Computed values

InNb3Rh4 in Pmma, orthorhombic by DFT-r2SCAN → DOS at EF 0.68 per eV per atom
La4Si3Sn in Cm, monoclinic, 119Sn Mössbauer parameters by DFT-r2SCAN → isomeric shift of Sn referred to CaSnO3 or SnO2 1.94 mm/s, QS(Sn) 1.42 mm/s, principal EFG component Vzz at the Sn site -16.1 ×10²¹ V/m², quadrupole asymmetry parameter for tin 0.61
Cl5CoHgK in C2/c, monoclinic by r2SCAN+U+rVV10 → magnetic moment per atom 0.00 Bohr magnetons per atom
F6FeTi in Immm, orthorhombic by r2SCAN+U → mass per unit volume 2.98 g/cm^3
GaSiSr in Pmmm, orthorhombic by DFT-r2SCAN → average QTAIM charge of Sr 1.34 e, average QTAIM charge of Ga -0.53 e, average QTAIM charge of Si -0.80 e
Gd2Mg3Ni2 in Cmmm, orthorhombic by DFT-r2SCAN → magnetic moment per atom 0.00 Bohr magnetons per atom
CsRbAgCl4 in Cmcm by r2SCAN+rVV10 → absorption cross section per unit volume of a small sphere in water from 400 to 700 nm 9.1 μm²/μm³, absorption cross section per unit volume of a small sphere in water from 700 to 1350 nm 23 μm²/μm³
L10 PtV by DFT-r2SCAN → formation energy per atom -0.64 eV per atom
V6CoGa in Pm-3 by DFT-r2SCAN → magnetic moment per atom 0.00 Bohr magnetons per atom
CsYGeS3 in P21/m by r2SCAN+rVV10 shifted to the HSE06 gap → calculated optical absorption onset relative to Eg 0.15 eV, direct absorption onset at α = 10 μm⁻¹ 2.67 eV, coefficient of direct absorption for 589 nm light 3.9 per μm, ideal solar cell efficiency for a 0.5 μm thick absorber with direct absorption only 21.6 %
F5GdK2 in Pnma, orthorhombic by DFT-HSE06 → calculated lowest direct bandgap 9.02 eV
V2Co3Pt3 in Pmmm by DFT-r2SCAN → magnetic moment per atom 0.10 Bohr magnetons per atom